DFT results

YInOTe₂ (P4/nmm), lattice parameters set to YInOSe₂ values by r²SCAN → incompressibility 59 GPa
BaAgBi (P6₃/mmc) by MACE-MPA-0 (machine-learned potential) → incompressibility 29 GPa
LiLaPd (P6̄2m) by PET-OMat-S (machine-learned potential) → incompressibility 48 GPa
Li₂SnGeSe₄ (Cm) by SevenNet-0 (machine-learned potential) (remark: doubtful: it relaxed to a cell whose proportions differ from the given one's by over 8%) → incompressibility 16 GPa
TiZrCN (P4mm) by PET-OMat-S (machine-learned potential) → incompressibility 233 GPa
WS₂ (R3̄m) by GFN1-xTB (tight binding) → incompressibility 56 GPa [measured: WS2 (P63/mmc): bulk modulus 61 GPa]
ordered PbS₀.₂₅Se₀.₇₅ (Cmmm) by GGA-PBEsol → incompressibility 56 GPa
Ir4HgAl3 (P4/mmm) by MACE-MPA-0 (machine-learned potential) (remark: doubtful: it relaxed to a cell whose proportions differ from the given one's by over 8%) → incompressibility 246 GPa
VMnFeGa (P4̄3m) by SevenNet-0 (machine-learned potential) → incompressibility 184 GPa
Ta₂Mn (I4/mmm) by HSE → incompressibility 237 GPa
Nb₄CoNi₃Ge₄ (I4̄2m) by PET-OMat-S (machine-learned potential) → incompressibility 184 GPa
Hf₃Si₂ (P4/mbm) by GGA-PBEsol → incompressibility 152 GPa
NiPtSi2 (Pmc21), on the lattice of IrPtSi2 by SevenNet-l3i5 (machine-learned potential) → incompressibility 114 GPa
BaP₂HfO₆ (R3̄m), lattice parameters set to BaB₂HfO₆ values by r²SCAN (remark: doubtful: a control may not isolate what it is meant to, or may not be quite as described) → incompressibility 121 GPa
Y₃TaCo₈ (R3m) by SevenNet-l3i5 (machine-learned potential) → incompressibility 117 GPa
In₆AsSb₅ (Pmm2) by GGA-PBEsol → incompressibility 44 GPa
TaVPt₈ (Cmmm) by PET-OMAD-S (machine-learned potential) → incompressibility 250 GPa
Na2ZnSiS4 (Pc) by PET-MAD-S 1.6 (machine-learned potential) → incompressibility 30 GPa
Ga₆NP₅ (P3m1) by PET-OMat-S (machine-learned potential) → incompressibility 81 GPa
Mg₅ZnS₂Te₄ (P3m1) by PET-MAD-S 1.6 (machine-learned potential) → incompressibility 42 GPa
Hf₂MoAs₆ (C222) by PET-OMAD-S (machine-learned potential) → incompressibility 129 GPa
B₃AlSb₃As (Pmm2) by PET-OMat-S (machine-learned potential) → incompressibility 84 GPa
Ir₂CoPdSi₂ (P3m1) by PET-OMat-S (machine-learned potential) → incompressibility 215 GPa
Mg₂CaBN₃ (P6₃/mmc) by PET-OMAD-S (machine-learned potential) → incompressibility 86 GPa